First-principles data

YNi4Zn (P-6m2) | r²SCAN | shortest Ni–Ni bond length: 2.40 Å | minimum nickel–zinc bond distance d_min: 2.43 Å | minimum yttrium–nickel bond distance d_min: 2.85 Å
C12H13FO4 (#4) | r2SCAN+rVV10 | 2p orbital population per C atom (occupied states): 2.7 | carbon 2p band centre (filled states only, valence band top at zero): -4.70 eV | 1s orbital population per H atom (occupied states): 0.7 | hydrogen 1s band centre (filled states only, valence band top at zero): -5.10 eV | 2p orbital population per O atom (occupied states): 4.6 | oxygen 2p band centre (filled states only, valence band top at zero): -3.47 eV
La2NSe (#160) | r²SCAN | electronic density of states at the Fermi level N(E_F): 0.26 per eV per atom
Sr2Zr3O8 (C2/m) | HSE06 | computed band gap E_g: 5.51 eV
Au2Mg5Sn2 (#64) | r²SCAN | computed band gap E_g: 0.00 eV
AuNb5Pt4 (#123) | r²SCAN (remark: metallic, and in good metals electrons carry most of the heat) | Pugh ratio (K/G): 2.12 | P-wave velocity V_P: 5.12 km/s | shear sound velocity: 2.76 km/s | average sound speed v_avg: 3.08 km/s | Debye temperature: 361 K | κ_ph,min: 0.92 W m⁻¹ K⁻¹
CeFeO12W3 (#2) | r2SCAN+U | heat of formation: -2.42 eV per atom
ordered Cs0.5K1.5MgSn (#6) | r²SCAN | valence-band separation E_v1 − E_v2: 0.19 eV
HoOs2Si2 (#139) | r²SCAN | C_abs/V of a small sphere in water (400–700 nm): 19 μm²/μm³ | C_abs/V of a small sphere in water (700–1350 nm): 8.3 μm²/μm³
AuBr2S2 (#2) | r2SCAN+rVV10 | 5d orbital population per Au atom (occupied states): 9.3 | gold 5d band centre (filled states only, valence band top at zero): -4.14 eV | 3p orbital population per S atom (occupied states): 4.1 | 4p orbital population per Br atom (occupied states): 5.3 | bromine 4p band centre (filled states only, valence band top at zero): -2.49 eV
AuCs2MnS4 (#38) | HSE06 | computed minimum direct energy gap: 2.41 eV | computed band gap in the presence of spin-orbit coupling: 2.40 eV
BrCl2HK4 (#10) | HSE06 | computed minimum direct energy gap: 5.09 eV | computed band gap in the presence of spin-orbit coupling: 4.91 eV
Mn2N6Sr5 (#15) | r²SCAN | electric field gradient V_zz at Mn: -4.93 ×10²¹ V/m² | quadrupole asymmetry parameter for manganese: 0.45 | Mn quadrupolar coupling constant C_Q (absolute value): 39.4 MHz | highest nuclear quadrupole resonance frequency of manganese: 11.4 MHz
C8H12O4S (#4) | r2SCAN+rVV10 | m_h at 2° to [001]: 4.6 mₑ | hole effective mass along the b axis: 14 mₑ | hole effective mass at 2° from the normal to the bc plane: 25 mₑ
Br8CaNa6 (#225) | HSE06 | computed band gap E_g: 5.62 eV
C35H33NO4S (P1) | HSE06 | computed minimum direct energy gap: 3.94 eV | computed band gap in the presence of spin-orbit coupling: 3.89 eV
Ba2NiSn3 (Fmmm) | r²SCAN | average QTAIM atomic volume of Ba: 30.2 Å3 | average QTAIM atomic volume of Ni: 23.7 Å3 | average QTAIM atomic volume of Sn: 36.9 Å3
InSbSc2 (#119) | r²SCAN | reflectivity at 450 nm: 53 % | reflectivity at 550 nm: 50 % | reflectivity at 633 nm: 51 % | reflectivity at 650 nm: 52 %
B4FeIr2Rh2Y2 (#69) | r²SCAN | interband ε_2 at 3 eV: 13 | interband ε_2 at 5 eV: 8.3
ordered In0.25Ga0.5Al0.25 (#47) | r²SCAN | elastic tensor component C44: 18.7 GPa | elastic tensor component C55: 17.1 GPa | elastic tensor component C66: 7.0 GPa
RbV2WO8 (C2/m) | r2SCAN+U | vanadium 3d density of states at the Fermi energy per eV per vanadium atom: 0.16 | tungsten 5d density of states at the Fermi energy per eV per tungsten atom: 0.35 | oxygen 2p density of states at the Fermi energy per eV per oxygen atom: 0.028
Pd8SbSn2 (#71) | r²SCAN | electronic density of states at the Fermi level N(E_F): 0.39 per eV per atom
CTi3Zn (#221) | r²SCAN | minimum titanium–carbon bond distance d_min: 2.07 Å | minimum titanium–zinc bond distance d_min: 2.93 Å
BSCl (Pnma) | r2SCAN+rVV10 | ΔE_hull: 35 meV per atom | E_coh: 4.32 eV per atom | density ρ: 2.50 g/cm^3